Hf2Ir2PtSb3Sc (P3m1, no. 156) was studied in Meep, on r²SCAN with the gap of HSE06, where its 365 nm extinction ratio as a wire-grid polarizer equals 54.8 dB and its wire-grid transmission for the passed polarisation at 365 nm equals 56 %.

Ge3InP (Imm2, no. 44) was studied in Meep, on r²SCAN with the gap of HSE06, where its 365 nm extinction ratio as a wire-grid polarizer equals 32.9 dB and its wire-grid transmission for the passed polarisation at 365 nm equals 62 %.

rhodium vanadate (RhVO4) (Pnc2, no. 30) was studied in Meep, on r²SCAN+U with the gap of HSE06, where its 365 nm extinction ratio as a wire-grid polarizer equals 25.6 dB and its wire-grid transmission for the passed polarisation at 365 nm equals 66 %.

AgCuLi3NaSb2 (Pmm2, no. 25) was studied in Meep, on r²SCAN+rVV10 with the gap of HSE06, where its 365 nm extinction ratio as a wire-grid polarizer equals 52.4 dB and its wire-grid transmission for the passed polarisation at 365 nm equals 58 %.

CoNi3O7 (P-1, no. 2) (gap: HSE06, wavelength: 365, period: 100, width: 30, height: 150) was studied in Meep, on r²SCAN, where its 365 nm extinction ratio as a wire-grid polarizer equals 24.3 dB and its wire-grid transmission for the passed polarisation at 365 nm equals 65 %.

CuGe3Si (P-3m1, no. 164) (gap: HSE06, wavelength: 365, period: 100, width: 30, height: 150) was studied in Meep, on r²SCAN, where its 365 nm extinction ratio as a wire-grid polarizer equals 43.1 dB and its wire-grid transmission for the passed polarisation at 365 nm equals 61 %.

Within Meep, on r²SCAN+rVV10 with the gap of HSE06, IrSiTa (F-43m, no. 216) is found to have a 365 nm extinction ratio as a wire-grid polarizer of 46.7 dB and a wire-grid transmission for the passed polarisation at 365 nm of 45 %.

Within Meep, on r²SCAN, CSc2Se (R-3m, no. 166) is found to have a 365 nm extinction ratio as a wire-grid polarizer of 20.7 dB and a wire-grid transmission for the passed polarisation at 365 nm of 69 %.

Within Meep, on r²SCAN, Ag4GeLi5Sb2 (P3m1, no. 156) is found to have a 365 nm extinction ratio as a wire-grid polarizer of 42.9 dB and a wire-grid transmission for the passed polarisation at 365 nm of 62 %.

Within Meep, on r²SCAN with the gap of HSE06, Ir2MgSb2Sc2 (I-42d, no. 122) is found to have a 365 nm extinction ratio as a wire-grid polarizer of 41.7 dB and a wire-grid transmission for the passed polarisation at 365 nm of 61 %.

Within Meep, on r²SCAN+rVV10 with the gap of HSE06, As3Ge2Sb (Pmc2_1, no. 26) is found to have a 365 nm extinction ratio as a wire-grid polarizer of 62.9 dB and a wire-grid transmission for the passed polarisation at 365 nm of 58 %.

half-Heusler GeIrTa (gap: HSE06, wavelength: 365, period: 100, width: 30, height: 150) was studied in an index that was given by hand (remark: with an index that was given by hand), where its 365 nm extinction ratio as a wire-grid polarizer equals 53.1 dB, its wire-grid transmission for the passed polarisation at 365 nm equals 59 %, its index of refraction of the film at 365 nm equals 3.90 and its optical constant k of the film at 365 nm equals 2.69.

BaSbAs (P21/m) was studied in Meep, on r²SCAN, where its 365 nm extinction ratio as a wire-grid polarizer equals 21.8 dB and its wire-grid transmission for the passed polarisation at 365 nm equals 66 %.

Within Meep, on r²SCAN+U with the gap of HSE06, Ba2YCoO5 (P21/c) is found to have a 365 nm extinction ratio as a wire-grid polarizer of 0.3 dB and a wire-grid transmission for the passed polarisation at 365 nm of 96 %.

Within Meep, on r²SCAN+rVV10 with the gap of HSE06, AsGa2InLi2Si2 (P3m1, no. 156) is found to have a 365 nm extinction ratio as a wire-grid polarizer of 60.6 dB and a wire-grid transmission for the passed polarisation at 365 nm of 57 %.

AlMoSi (P3_112, no. 151) (gap: HSE06, wavelength: 365, period: 100, width: 30, height: 150) was studied in Meep, on PBEsol, where its 365 nm extinction ratio as a wire-grid polarizer equals 64.7 dB and its wire-grid transmission for the passed polarisation at 365 nm equals 58 %.

Ca2MgAl3Si3P (Pm) was studied in Meep, on r²SCAN, where its 365 nm extinction ratio as a wire-grid polarizer equals 47.5 dB and its wire-grid transmission for the passed polarisation at 365 nm equals 60 %.

Bi6PbS4 (R-3m, no. 166) was studied in Meep, on r²SCAN, where its 365 nm extinction ratio as a wire-grid polarizer equals 41.9 dB and its wire-grid transmission for the passed polarisation at 365 nm equals 64 %.

ScIr3B (P4/mbm) was studied in Meep, on r²SCAN, where its 365 nm extinction ratio as a wire-grid polarizer equals 34.6 dB and its wire-grid transmission for the passed polarisation at 365 nm equals 65 %.

CaIr2O12Sr7 (R32, no. 155) was studied in Meep, on r²SCAN with the gap of HSE06, where its 365 nm extinction ratio as a wire-grid polarizer equals 1.7 dB and its wire-grid transmission for the passed polarisation at 365 nm equals 91 %.

Within Meep, on r²SCAN, BiNb6Sn (Pm-3, no. 200) is found to have a 365 nm extinction ratio as a wire-grid polarizer of 36.0 dB and a wire-grid transmission for the passed polarisation at 365 nm of 66 %.

Within Meep, on r²SCAN+U with the gap of HSE06, CuO2Pt (Pmna, no. 53) is found to have a 365 nm extinction ratio as a wire-grid polarizer of 16.4 dB and a wire-grid transmission for the passed polarisation at 365 nm of 71 %.

BiIr2S2Sb (P2_1, no. 4) was studied in Meep, on r²SCAN with the gap of HSE06, where its 365 nm extinction ratio as a wire-grid polarizer equals 50.2 dB and its wire-grid transmission for the passed polarisation at 365 nm equals 59 %.

Ir5Rh3S2Sb8Se6 (P1, no. 1) was studied in Meep, on r²SCAN with the gap of HSE06, where its 365 nm extinction ratio as a wire-grid polarizer equals 55.8 dB and its wire-grid transmission for the passed polarisation at 365 nm equals 58 %.

Within Meep, on r²SCAN with the gap of HSE06, Al4Ga4OsRu3 (P3_212, no. 153) is found to have a 365 nm extinction ratio as a wire-grid polarizer of 52.6 dB and a wire-grid transmission for the passed polarisation at 365 nm of 57 %.

Sc4NbV3Ir8Sb8 (P-4) was studied in Meep, on r²SCAN with the gap of HSE06, where its 365 nm extinction ratio as a wire-grid polarizer equals 58.6 dB and its wire-grid transmission for the passed polarisation at 365 nm equals 58 %.

Within Meep, on r²SCAN, AlB2-type NbB2 (P6/mmm) is found to have a 365 nm extinction ratio as a wire-grid polarizer of 16.6 dB and a wire-grid transmission for the passed polarisation at 365 nm of 62 %.

Within Meep, on r²SCAN with the gap of HSE06, Co2Fe19S8Sb21Sr8Ta19Zr2 (P3m1, no. 156) is found to have a 365 nm extinction ratio as a wire-grid polarizer of 40.6 dB and a wire-grid transmission for the passed polarisation at 365 nm of 63 %.

Ti3O5 (C2/m) was studied in Meep, on r²SCAN+U with the gap of HSE06, where its 365 nm extinction ratio as a wire-grid polarizer equals 2.3 dB and its wire-grid transmission for the passed polarisation at 365 nm equals 89 %.

Within Meep, on r²SCAN, C12Mo4Re3W5 (Amm2, no. 38) (gap: HSE06, wavelength: 365, period: 100, width: 30, height: 135) is found to have a 365 nm extinction ratio as a wire-grid polarizer of 56.9 dB and a wire-grid transmission for the passed polarisation at 365 nm of 61 %.

PtSSe (R3m, no. 160) was studied in Meep, on r²SCAN with the gap of HSE06, where its 365 nm extinction ratio as a wire-grid polarizer equals 39.3 dB and its wire-grid transmission for the passed polarisation at 365 nm equals 63 %.

half-Heusler RuTeZr (gap: own, wavelength: 365, period: 100, width: 30, height: 150) was studied in Meep, on r²SCAN, where its 365 nm extinction ratio as a wire-grid polarizer equals 51.5 dB and its wire-grid transmission for the passed polarisation at 365 nm equals 59 %.